AlCuSeTe (010) surface (space group Cc, No. 9), film thickness 12.2 Å
functional: r2SCAN
γ_surf: 0.39 J m⁻²

Nb₄Ti (001) surface (space group C2/m, No. 12), film thickness 8.3 Å
functional: r2SCAN
mean nearest-neighbor separation: 2.662 angstrom
film thickness measured between the outermost atomic centers: 7.368 angstrom
smallest interatomic separation: 2.486 angstrom

Au₂CuTe₄ (space group C2/m, No. 12), Bᵢ⁰ center, supercell size: 28 atoms, reference: pure elements
functional: PET-OMat-S (machine-learned potential)
energy of formation: 2.00 eV

Al₂InTi₃ (110) surface (space group P4/mmm, No. 123), film thickness 8.1 Å
functional: r2SCAN
work function: 4.11 eV